Simulation summary

formula	space group	system	measured	theory	remark	result
ZnGePAs	Cm	-	-	MACE-MPA-0 (machine-learned potential)	-	volume 22 Å^3/atom
Ta-Pt compound Ta₇Pt	I4/mmm	uniaxial strain ε = -0.5% along [100]	-	PET-MAD-S 1.6 (machine-learned potential)	without LO-TO splitting	maximum zone-center phonon frequency (no LO-TO splitting) 167 1/cm
potassium lanthanum oxide (KLaO₂)	P6₃/mmc	-	-	GGA-PBEsol	-	C33 100.7 GPa; C44 16.91 GPa; νH 0.297; polycrystalline longitudinal elastic wave velocity vl 4.877 km/s; aggregate shear-wave velocity VS 2.621 km/s; Debye temperature from elastic constants 330.9 K
Y2O2S	C2/c	-	Y2O2S (P-3m1): refractive index 2.15	GGA-PBEsol	-	min. optical phonon freq. at Γ (imag. as negative) 82.69 1/cm; ε∞ (isotropic average) 5.358; isotropically averaged refractive index n(λ → ∞) 2.315
cadmium gallium tin arsenide (CdGa₂SnAs₄)	I-42m	-	-	PET-MAD-S 1.6 (machine-learned potential)	-	G_VRH 30.15 GPa; modulus of elasticity (Hill average) 76.99 GPa; C11 83.22 GPa; C12 43.76 GPa; C13 44.47 GPa; C33 85.82 GPa
MgHg3ZnTe5	R3m	-	-	HSE	-	electron effective mass 0.05 m_0
barium zinc tin silicide (BaZnSnSi₂)	I-4m2	in the unit cell of BaZnAlSi₂	-	r2SCAN+SOC	-	electronic density of states near the Fermi level (within about 0.2 eV) 0.471 states/eV per atom
Mg-Sc-Ga compound MgSc₂Ga	P4/mmm	-	-	GGA-PBEsol	-	volume 20 Å^3/atom
barium zinc gallium germanide (BaZnGa₂Ge)	I-4m2	-	-	optB88-vdW	-	electronic density of states near the Fermi level (within about 0.2 eV) 0.348 states/eV per atom
calcium indium silicide (CaIn₂Si₂)	P-3m1	-	-	SCAN	-	electronic density of states near the Fermi level (within about 0.2 eV) 0.109 states/eV per atom
RbKCaSnO4	P2/m	-1.5% biaxial strain in the (001) plane	-	GGA-PBEsol	without LO-TO splitting	maximum zone-center phonon frequency (no LO-TO splitting) 522 1/cm
LuMoO₄Cl	P-1	(001) plane strained biaxially by +2%	-	PET-OMat-S (machine-learned potential)	-	energy difference ΔE with respect to the unstrained lattice 6.155 meV atom⁻¹; average in-plane normal stress (+ tensile, − compressive) 2.735 GPa
BaAgCl6	R-3m	-	-	r²SCAN	without LO-TO splitting	maximum zone-center phonon frequency (no LO-TO splitting) 258 1/cm
Ni-Au compound Ni₄Au	C2/m	in the unit cell of Pt₄Au	-	r²SCAN	-	min. optical phonon freq. at Γ (imag. as negative) -56.77 1/cm
MgZnCd5Te7	Cm	-	-	DFT-LDA	doubtful: it includes the strain energy of another functional's geometry	mixing enthalpy with respect to Imm2 Mg₂Cd₅Te₇ and Imm2 Zn₂Cd₅Te₇ 1.260 meV atom⁻¹
sodium lithium potassium iodide (NaLi₂KI₄)	I-42m	-	-	SevenNet-0 (machine-learned potential)	-	min. optical phonon freq. at Γ (imag. as negative) 34.96 1/cm